Calculated properties

Q: What does hybrid DFT (HSE06) give for Br6CdSn2 (P-31m, no. 162)?
A: The calculated band gap Eg is 3.00 eV.